First-principles data

## the gas-phase reaction HfCp2Me2 + NH3 → HfCpMe2(NH2) + CpH
PBE0-D3(BJ) results
remark: not checked against measurements
ΔH$_{rxn}$ at 298 K: 89.0 kJ mol⁻¹
ΔS of reaction at T = 298 K and p = 1 bar: 57 J/(mol K)

## gas-phase reaction TiI4 + H2O → TiI3(OH) + HI
ωB97M-V//PBE0-D3(BJ) results
remark: not checked against measurements
ΔH$_{rxn}$ at 298 K: -8.3 kJ mol⁻¹
Gibbs free energy of reaction at 298 K and 1 bar: -20 kJ mol⁻¹
Gibbs free energy of reaction at 500 K and 1 bar: -29 kJ mol⁻¹
Gibbs free energy of reaction at 700 K and 1 bar: -39 kJ mol⁻¹

## gas-phase reaction Si(NEtMe)4 + HF → SiF(NEtMe)3 + HNEtMe
r2SCAN-D4//PBE0-D3(BJ) results
remark: not checked against measurements
ΔH$_{rxn}$ at 298 K: -98.9 kJ mol⁻¹

## the gas-phase reaction NbOCl3 → NbCl3 + O
RPBE//PBE0-D3(BJ) results
remark: not checked against measurements
Δ$_r$H(298 K): 746.6 kJ mol⁻¹

## the gas-phase ligand exchange MoO2Br2 + Al(CH3)3 → MoO2(CH3)Br + Al(CH3)2Br
CCSD(T)//ωB97X-D3(BJ) results
remark: not checked against measurements
Δ$_r$H(298 K): -43.7 kJ mol⁻¹

## gas-phase reaction WO2Cl2 → WO2Cl + Cl
CCSD(T)//PBE0-D3(BJ) results
Δ$_r$H(298 K): 439.0 kJ mol⁻¹

## gas-phase reaction Al(N(CH3)2)Cl2 → Al(N(CH3)2)Cl + Cl
optB88-vdW//PBE0-D3(BJ) results
remark: not checked against measurements
Δ$_r$H(298 K): 472.8 kJ mol⁻¹

## gas-phase reaction BH2N(C(CH3)(NCH(CH3)2))(CH(CH3)2) → BH2N(C(CH3)(NCHCH3))(CH(CH3)2) + CH3
optB88-vdW//PBE0-D3(BJ) results
remark: not checked against measurements
Δ$_r$H(298 K): 295.2 kJ mol⁻¹